Calculated properties

With r2SCAN, we obtain for TiTaWRh [F-43m, #216] a density of 13.60 g/cm³, a mean distance to the nearest neighbour of 2.734 Å, a lattice constant a of 6.315 Å and a mean distance from the W site to its 8 nearest neighbours of 2.734 Å. Calculations on Ca<sub>2</sub>AuSb [P4/mmm, #123] with PBEsol yield a density of 6.592 g/cm³, a mean distance to the nearest neighbour of 3.197 Å, a lattice constant a of 5.146 Å, a lattice constant c of 3.795 Å and a mean distance from the Ca site to its 8 nearest neighbours of 3.197 Å. With r2SCAN, we obtain for SrLaPt<sub>2</sub>Zn<sub>2</sub> [P-3m1, #164] a density of 8.971 g/cm³, a mean distance to the nearest neighbour of 2.778 Å, a lattice constant a of 4.416 Å, a lattice constant c of 8.192 Å and a mean distance from the La site to its 12 nearest neighbours of 3.196 Å. With r2SCAN, we obtain for VSn [I4/mmm] a density of 7.410 g/cm³, a mean distance to the nearest neighbour of 2.686 Å, a lattice constant a of 3.194 Å, a lattice constant c of 14.91 Å and a shortest distance from Sn to another atom of 2.837 Å. Calculations on Y<sub>3</sub>InO [Pm-3m, #221] with r2SCAN yield a density of 6.077 g/cm³, a mean distance to the nearest neighbour of 2.583 Å, a lattice constant a of 4.771 Å and a mean distance from the In site to its 12 nearest neighbours of 3.374 Å. Calculations on AgCuIn2S2Te2 [C2] with r2SCAN yield a density of 5.501 g/cm³, a mean distance to the nearest neighbour of 2.479 Å, a lattice constant a of 8.401 Å, a lattice constant b of 12.01 Å, a lattice constant c of 5.999 Å and a β of the conventional cell of 134.1 °. With r2SCAN, we obtain for Rh7Ga [Fm-3m] (+0.8% uniaxial strain along [001]) a density of 11.93 g/cm³, a mean distance to the nearest neighbour of 2.679 Å, a shortest distance from Rh to its first shell of neighbours of 2.679 Å, a longest distance from Rh to its first shell of neighbours of 2.694 Å and a mean transverse strain of -0.263 %. With r2SCAN, we obtain for KYS2 [R-3m] a density of 3.081 g/cm³, a mean distance to the nearest neighbour of 2.872 Å, a lattice constant a of 4.043 Å, a lattice constant c of 21.95 Å and a mean distance from the K site to its 6 nearest neighbours of 3.189 Å. Experimentally, it has a = 4.022, c = 21.85 Å (α-NaFeO2 type). Calculations on Sr<sub>2</sub>CdSe<sub>2</sub>F<sub>2</sub> [P-4m2, #115] with r2SCAN yield a density of 5.147 g/cm³, a mean distance to the nearest neighbour of 2.564 Å, a lattice constant a of 4.085 Å, a lattice constant c of 9.347 Å and a mean distance from the Sr site to its 4 nearest neighbours of 2.479 Å. With r2SCAN, we obtain for AgCu<sub>5</sub> [P-62m, #189] a density of 9.438 g/cm³, a mean distance to the nearest neighbour of 2.560 Å, a lattice constant a of 4.522 Å, a lattice constant c of 4.228 Å and a mean distance from the Cu site to its 12 nearest neighbours of 2.600 Å. With r2SCAN, we obtain for WZn<sub>7</sub> [Fm-3m, #225] a density of 9.347 g/cm³, a mean distance to the nearest neighbour of 2.721 Å, a lattice constant a of 7.696 Å and a mean distance from the W site to its 12 nearest neighbours of 2.721 Å. With r2SCAN, we obtain for ZrAgSn [P6<sub>3</sub>mc, #186] a density of 8.489 g/cm³, a mean distance to the nearest neighbour of 2.836 Å, a lattice constant a of 4.695 Å, a lattice constant c of 6.511 Å and a mean distance from the Ag site to its 7 nearest neighbours of 2.907 Å. With r2SCAN, we obtain for NbNi<sub>2</sub> [Fd-3m, #227] a density of 9.154 g/cm³, a mean distance to the nearest neighbour of 2.517 Å, a lattice constant a of 6.733 Å and a mean distance from the Ni site to its 6 nearest neighbours of 2.380 Å. Calculations on BaMgSnSe<sub>4</sub> [P4/nbm, #125] with r2SCAN yield a density of 4.441 g/cm³, a mean distance to the nearest neighbour of 2.681 Å, a lattice constant a of 8.148 Å, a lattice constant c of 6.716 Å and a mean distance from the Sn site to its 4 nearest neighbours of 2.544 Å. With r2SCAN, we obtain for Cs<sub>2</sub>RbKCl<sub>4</sub> [P2/m, #10] a density of 2.899 g/cm³, a mean distance to the nearest neighbour of 3.301 Å, a lattice constant a of 8.207 Å, a lattice constant b of 4.737 Å, a lattice constant c of 8.302 Å and a β of the conventional cell of 109.2 °. With r2SCAN, we obtain for Sr2AuAs [R3m] (remark: doubtful: two programs disagree under PBEsol) a density of 5.588 g/cm³. With r2SCAN, we obtain for HfTaCSb [P6<sub>3</sub>mc, #186] a density of 12.40 g/cm³, a mean distance to the nearest neighbour of 2.409 Å, a lattice constant a of 3.422 Å, a lattice constant c of 13.03 Å and a mean distance from the Ta site to its 3 nearest neighbours of 2.246 Å. With r2SCAN, we obtain for TiIr<sub>2</sub>In [P4/mmm, #123] a density of 14.39 g/cm³, a mean distance to the nearest neighbour of 2.759 Å, a lattice constant a of 4.200 Å, a lattice constant c of 3.578 Å and a mean distance from the Ti site to its 12 nearest neighbours of 2.829 Å. With r2SCAN, we obtain for InAl<sub>2</sub>GaP<sub>4</sub> [Pmm2, #25] a density of 3.475 g/cm³, a mean distance to the nearest neighbour of 2.388 Å, a lattice constant a of 3.938 Å, a lattice constant b of 7.903 Å, a lattice constant c of 5.564 Å and a mean distance from Ga to its 4 nearest neighbours of 2.375 Å. With r2SCAN+rVV10, we obtain for Si<sub>2</sub>Br [R-3m, #166] a density of 3.082 g/cm³, a mean distance to the nearest neighbour of 2.271 Å, a lattice constant a of 3.870 Å, a lattice constant c of 33.91 Å and a mean distance from the Br site to its first shell of neighbours of 2.229 Å. With HSE06, we obtain for AlInNb<sub>2</sub>O<sub>8</sub> [P2, #3] a density of 5.735 g/cm³, a mean distance to the nearest neighbour of 1.916 Å, a lattice constant a of 4.662 Å, a lattice constant b of 5.644 Å, a lattice constant c of 5.013 Å and a β of the conventional cell of 89.89 °. Calculations on monoclinic GePbN2O [Cm] with r2SCAN yield a density of 6.387 g/cm³, a mean distance to the nearest neighbour of 1.869 Å, a lattice constant a of 11.04 Å, a lattice constant b of 3.286 Å, a lattice constant c of 5.281 Å and a β of the conventional cell of 118.5 °. Calculations on PdNb<sub>2</sub>S<sub>4</sub>TeSe [Cm, #8] with r2SCAN+D3(BJ) yield a density of 5.509 g/cm³, a mean distance to the nearest neighbour of 2.446 Å, a lattice constant a of 12.53 Å, a lattice constant b of 3.320 Å, a lattice constant c of 10.01 Å and a β of the conventional cell of 114.8 °. Calculations on La<sub>2</sub>PtCuGe<sub>2</sub> [P-6m2, #187] with r2SCAN yield a density of 8.315 g/cm³, a mean distance to the nearest neighbour of 2.741 Å, a lattice constant a of 4.298 Å, a lattice constant c of 8.510 Å and a mean distance from the Pt site to its 3 nearest neighbours of 2.481 Å. With HSE06, we obtain for BaSrAl<sub>4</sub>S<sub>4</sub>Se<sub>4</sub> [C222, #21] a density of 3.468 g/cm³, a mean distance to the nearest neighbour of 2.438 Å, a lattice constant a of 6.089 Å, a lattice constant b of 11.03 Å, a lattice constant c of 11.08 Å and a mean distance from Ba to its 8 nearest neighbours of 3.329 Å. Calculations on LaMgAsO [P4/nmm, #129] with HSE06 yield a density of 5.182 g/cm³, a mean distance to the nearest neighbour of 2.522 Å, a lattice constant a of 4.201 Å, a lattice constant c of 9.229 Å and a mean distance from the Mg site to its 8 nearest neighbours of 2.810 Å. With r2SCAN, we obtain for SrAu2Cd [R-3m] a density of 9.880 g/cm³, a mean distance to the nearest neighbour of 2.931 Å, a lattice constant a of 4.769 Å, a lattice constant c of 15.20 Å and a mean distance from the Cd site to its 6 nearest neighbours of 2.837 Å. With PBEsol, we obtain for In3Al2GaSb6 [C2/m] a density of 6.570 g/cm³, a mean distance to the nearest neighbour of 2.881 Å, a lattice constant a of 7.049 Å, a lattice constant b of 12.17 Å, a lattice constant c of 7.440 Å and a β of the conventional cell of 108.3 °. Calculations on ZrAuGa<sub>2</sub> [P4/mmm, #123] with r2SCAN yield a density of 10.17 g/cm³, a mean distance to the nearest neighbour of 2.887 Å, a lattice constant a of 4.194 Å, a lattice constant c of 3.969 Å and a mean distance from the Ga site to its 12 nearest neighbours of 2.913 Å. Calculations on Al<sub>2</sub>TeSe [P-6m2, #187] with HSE06+D3 yield a density of 3.805 g/cm³, a mean distance to the nearest neighbour of 2.541 Å, a lattice constant a of 3.906 Å, a lattice constant c of 17.21 Å and a mean distance from the Al site to its 4 nearest neighbours of 2.559 Å. Calculations on Sr3GeO4 [Amm2] with HSE06 yield a density of 5.074 g/cm³, a mean distance to the nearest neighbour of 2.258 Å, a lattice constant a of 5.003 Å, a lattice constant b of 7.339 Å, a lattice constant c of 7.121 Å and a mean distance from the Ge site to its 6 nearest neighbours of 2.540 Å. Calculations on HgCd<sub>3</sub>Te<sub>4</sub> [I-42m, #121] with r2SCAN yield a density of 6.158 g/cm³, a mean distance to the nearest neighbour of 2.840 Å, a lattice constant a of 6.562 Å, a lattice constant c of 13.13 Å and a mean distance from the Hg site to its 4 nearest neighbours of 2.849 Å.